Computed values

r²SCAN gives interstitial Pt in alpha-quartz SiO2 (P3221) (charge +2) (remark: such values missed their lab check) an O 1s initial-state CLS (binding-energy scale, perfect-crystal reference) of one atom at a distance of 3.3 Å from the defect centre of 1.98 eV, an O 1s initial-state CLS (binding-energy scale, perfect-crystal reference) of one atom at a distance of 3.4 Å from the defect centre of 1.61 eV and an O 1s initial-state CLS (binding-energy scale, perfect-crystal reference) of one atom at a distance of 3.6 Å from the defect centre of 1.63 eV.